{"compound": "Fe3Al2", "space_group": "Fdd2", "system": "(010) surface, 12.3 Å film", "method": "SevenNet-0 (machine-learned potential)", "remark": "doubtful: the cells may differ in a second way, such as a distortion that only some of them made, so their differences needn't come from the stated change", "surface energy σ [J m⁻²]": 2.09}
{"compound": "BaFeTeO6", "space_group": "P312", "system": "(11-20) surface, 7.6 Å film", "method": "r2SCAN meta-GGA", "surface energy σ [J m⁻²]": 0.80}
{"compound": "Y4ScCu5(101) slab", "space_group": "P4/mmm", "system": "13.3 Å film", "method": "DFT (PBEsol)", "density of electronic states g(E) within roughly 0.2 eV on either side of the Fermi level [states/eV per atom]": 0.769}
{"compound": "Cu2CdTiSe2Te2", "space_group": "Fmm2", "method": "HSE06 hybrid DFT", "calculated Eg [eV]": 1.06}